DD-r2SCAN gives the Sn-H pair (Sn_Ga–Hᵢ) in gallium nitride (energetically preferred configuration in each charge state) (remark: the pair may not be bound; not checked against measurements) a (2+/0) charge transition level above the VBM of 2.30 eV, a pressure coefficient of the energy separation from the VBM up to the (+2/0) level of -5 meV/GPa and a pressure coefficient of E_C − ε(+2/0) of 43 meV/GPa.

DFT-HSE06 predicts that an Au substitutional on Ti in tetragonal perovskite barium titanate (remark: the perfect host is probably unstable at 0 K; spin-orbit coupling matters here, and is left out; less sure for a partly filled d or f shell; the host's gap is unsure) has a (1+/1-) charge transition level above the VBM of 1.16 eV, a (1+/1-) charge transition level below the CBM of 2.19 eV, a (1-/2-) charge transition level above the VBM of 2.06 eV, a (1-/2-) charge transition level below the CBM of 1.29 eV, a (2-/3-) charge transition level above the VBM of 2.49 eV and a (2-/3-) charge transition level below the CBM of 0.85 eV.

HISS predicts that the In-Te pair (In_Si–Te_Si) in silicon (net spin moment: 0 μB for charge +1, 1 μB for charge 0) (remark: depends on the cell's size; this method missed its lab check) has a (1+/0) charge transition level above the VBM of 1.35 eV and a (1+/0) charge transition level below the CBM of 0.07 eV.

HISS predicts that an Os substitutional on Al in aluminum nitride (net spin moment: 2 μB for charge +3, 1 μB for charge +2) (remark: this method missed its lab check) has a (3+/2+) charge transition level above the VBM of 0.76 eV and a (3+/2+) charge transition level below the CBM of 5.85 eV.

DFT-r2SCAN predicts that interstitial O in β-Ga2O3 in C2/m (net spin 1 μB at charge -1 and 0 μB at charge -2, in a metastable form at charge -2) (remark: one charge is never the lowest (negative U); this method missed its lab check) has a (1-/2-) charge transition level above the VBM of 2.27 eV and a (1-/2-) charge transition level below the CBM of 0.75 eV.

DD-RSH-CAM predicts that interstitial Au in zinc-blende BP in F-43m (remark: a lower state may be missing; not converged with the cell's size; spin-orbit coupling matters here, and is left out; less sure for a partly filled d or f shell; a charge may not be stable; this method missed its lab check) has a (0/1-) charge transition level above the VBM of 1.61 eV and a (0/1-) charge transition level below the CBM of 0.35 eV.

r2SCAN with HSE06 band edges + a polaron self-interaction correction predicts that a Sr substitutional on Al in monoclinic ordered Sc₀.₁₂₅Al₀.₈₇₅N in Cm (ordered alloy, Wyckoff position 2a, coordinated by 4 N at an average distance of 1.91 Å) (remark: the host's gap may be too narrow; this method missed its lab check) has a (0/1-) charge transition level above the VBM of 1.60 eV and a (0/1-) charge transition level below the CBM of 3.75 eV.

HISS gives the C-H pair (C_Si–Hᵢ) in low quartz (silica) (M_tot = 0 μ_B at q = +1, M_tot = 1 μ_B at q = 0, metastable state at q = +1) (remark: it has rearranged away from the named sites; one charge is never the lowest (negative U); this method missed its lab check) a (1+/0) charge transition level above the VBM of 5.59 eV and a (1+/0) charge transition level below the CBM of 3.38 eV.

r2SCAN with HSE06 band edges predicts that W on Al's site in InAlP2 in P-4m2 (remark: spin-orbit coupling matters here, and is left out; less sure for a partly filled d or f shell; a charge may not be stable) has a (2+/1+) charge transition level above the VBM of 0.21 eV and a (2+/1+) charge transition level below the CBM of 2.06 eV.

r2SCAN+rVV10 with HSE06 band edges + a hydrogenic model with r2SCAN's band mass gives a N substitutional on Te in monoclinic BiSbTe₃ in P2/m (ordered alloy, site 2n, 1 × Sb + 2 × Bi at ⟨d⟩ = 3.04 Å) (remark: an unsure finite-size correction; spin-orbit coupling matters here, and is left out; this method missed its lab check) a (0/1-) charge transition level above the VBM of 0.00 eV and a (0/1-) charge transition level below the CBM of 0.60 eV.

r2SCAN with HSE06 band edges predicts that P at an interstitial site in o-hafnium oxide in Pca2₁ (remark: a lower state may be missing; the guest may have taken a host atom's site; the host's gap may be too narrow) has a (1-/3-) charge transition level above the VBM of 4.02 eV and a (1-/3-) charge transition level below the CBM of 2.06 eV.

r2SCAN with HSE06 band edges + a hydrogenic model with r2SCAN's band mass gives a S substitutional on P in cubic ordered Ga₀.₇₅Al₀.₂₅P in P4̄3m (alloy with an ordered atomic arrangement) (remark: this method missed its lab check) a (1+/0) charge transition level above the VBM of 2.25 eV and a (1+/0) charge transition level below the CBM of 0.04 eV.

HISS gives a Zn substitutional on Hf in zircon-type hafnium silicate (M_tot = 0 μ_B at q = 0, M_tot = 1 μ_B at q = -1, metastable state at q = -1) (remark: one charge is never the lowest (negative U); this method missed its lab check) a (0/1-) charge transition level above the VBM of 2.01 eV and a (0/1-) charge transition level below the CBM of 6.20 eV.

DFT-HSE06 gives a Cu substitutional on Y in cubic yttrium oxide in Ia3̄ (Y site with O coordination number 6 and average bond distance 2.28 Å, supercell moment 1 μB for charge -1, 0 μB for charge -2) (remark: it has rearranged away from the named sites) a (1-/2-) charge transition level above the VBM of 3.48 eV and a (1-/2-) charge transition level below the CBM of 2.17 eV.

DD-RSH-CAM predicts that Co at an interstitial site in cubic ordered Ga₀.₂₅Al₀.₇₅P in P4̄3m (alloy with an ordered atomic arrangement) (remark: a lower state may be missing; less sure for a partly filled d or f shell; this method missed its lab check) has a (2+/1+) charge transition level above the VBM of 0.79 eV and a (2+/1+) charge transition level below the CBM of 1.67 eV.

DFT-HSE06 predicts that a Fe substitutional on Hf in ordered Hf₀.₅Zr₀.₅O₂ in P1̄ (alloy with an ordered atomic arrangement) (remark: less sure for a partly filled d or f shell; the host's gap may be too narrow; this method missed its lab check) has a (2+/1-) charge transition level above the VBM of 0.84 eV, a (2+/1-) charge transition level below the CBM of 4.61 eV, a (1-/2-) charge transition level above the VBM of 3.44 eV and a (1-/2-) charge transition level below the CBM of 2.01 eV.